As measured, unstrained B (β-rhombohedral, R-3m) has an electron mass of 4.5 m_e.
Q: What does TASK give for α-rhombohedral B (-1.6% uniaxial strain along [11-20])?
A: The average electron effective mass is 0.53 mₑ.